{"formula": "TiFe2Al", "sg": "Fm-3m", "xc": "AM05", "N(E) within ~0.4 eV of EF [states/eV per atom]": 0.931, "spin polarization near the Fermi level [%]": -51.17, "largest atomic spin magnetic moment [μB]": 0.584}